First-principles data

With HSE06-D3(BJ)//r²SCAN+rVV10, we obtain for the etch step *Al + *OH + HF(g) → *Al-F + H2O(g) (HF turning OH into H2O) on amorphous Al2O3 surface bearing 7.2 OH per square nanometre (1.11 nm² cell) (remark: not checked against measurements; a barrierless path may exist; one patch of a glass that a learned potential made; other bonds change too; the surface is metastable, as it has a lower form) an activation barrier (from the adsorbed state) of 0.32 eV, a transition-state energy (relative to the separated reactants) of -0.63 eV and a reverse barrier (from the adsorbed products) of 0.10 eV.